First-principles data

## CsNaSnI₆ (P312, no. 149)
r2SCAN+rVV10 results
centroid of the occupied I 5p PDOS (E_VBM = 0): -0.96 eV

## Pd₇Bi (Fm-3m, no. 225)
r2SCAN results
density of states at the Fermi level: 1.18 per eV per atom

## HgIn4Te3 (P2/c)
r2SCAN+rVV10 results
mercury 5d density of states at the Fermi energy per eV per mercury atom: 0.011
indium 5s density of states at the Fermi energy per eV per indium atom: 0.17
indium 5p density of states at the Fermi energy per eV per indium atom: 0.20
tellurium 5s density of states at the Fermi energy per eV per tellurium atom: 0.020
tellurium 5p density of states at the Fermi energy per eV per tellurium atom: 0.25

## LaIrGeSi2 (I4mm)
r2SCAN results
remark: metallic, and in good metals electrons carry most of the heat
B/G: 1.85
longitudinal speed of sound: 5.10 km s⁻¹
transverse speed of sound: 2.86 km s⁻¹
average speed of sound: 3.18 km s⁻¹
Debye characteristic temperature: 356 K
minimum phonon thermal conductivity: 0.85 W m-1 K-1